Q: What does r2SCAN meta-GGA give for silicon at the bismuth position (Si_Bi) in Pd2AuBi (Fm-3m) (site fraction 1/8) (remark: doubtful)?
A: The substitutional energy is -0.5 eV.

Task: estimate the PET-MAD-S 1.6 (machine-learned potential) result for potassium at the strontium position (K_Sr) in SrIrIn2 (Cmcm) (site fraction 1/8).
Answer: substitutional energy 1.6 eV

Task: estimate the r2SCAN+D3(BJ)-ATM result for indium at the zinc position (In_Zn) (site 1 of 4) in Mg3HgZn4Te8 (P3m1) (site fraction 1/12) (remark: doubtful).
Answer: substitutional energy 1.0 eV

Q: What does r2SCAN+SOC give for chlorine at the boron position (Cl_B) in PdNi2B (Cmcm) (site fraction 1/6) (remark: doubtful: it includes the strain energy of another functional's geometry)?
A: The substitutional energy is 2.9 eV.

Task: estimate the DFT (PBEsol) result for Li substituting for Cd in CdHg2STe2 (Cm) (1 in 6).
Answer: substitutional energy -0.4 eV

Task: estimate the vdW-DF-cx result for tellurium at the sulfur position (Te_S) (next to 2 Ag and 2 As) in Ag2AsS3 (Cm) (site fraction 1/15) (remark: doubtful: it includes the strain energy of another functional's geometry).
Answer: substitutional energy 0.6 eV

Task: estimate the SevenNet-l3i5 (machine-learned potential) result for La substituting for Ce in CeFe2P2 (I4/mmm) (1 in 5).
Answer: substitutional energy 0.0 eV

Task: estimate the DFT (PBEsol) result for N substituting for C (next to 4 Si) in GeSi5C2 (P3m1) (1 in 8).
Answer: substitutional energy -0.3 eV

Q: What does rev-vdW-DF2 give for bromine at the selenium position (Br_Se) (site 2 of 3) in Pt5Se6Te4 (P-1) (site fraction 1/12) (remark: doubtful: it includes the strain energy of another functional's geometry)?
A: The substitutional energy is 0.3 eV.

Task: estimate the DFT-LDA result for titanium at the aluminum position (Ti_Al) (site 1 of 2) in InAl2As3 (Cc) (site fraction 1/12) (remark: doubtful: it includes the strain energy of another functional's geometry).
Answer: substitutional energy 1.1 eV

Q: What does HSE06 hybrid DFT give for selenium at the bromine position (Se_Br) (2-fold site) in InCdBr3 (Pnma) (site fraction 1/24)?
A: The substitutional energy is 1.4 eV.

Q: What does PET-OMat-S (machine-learned potential) give for phosphorus at the arsenic position (P_As) in tilasite (CaMgAsO4F) (site fraction 1/4)?
A: The substitutional energy is -3.9 eV.